Calculated properties

Within B3PW91, Rb2ZrBr5Cl (I4mm, No. 107) (remark: doubtful: it includes the strain energy of another functional's geometry) is found to have an E_mix (ref. Rb2ZrBr6 and Rb2ZrCl6, both Fm-3m) of 0.756 meV per atom.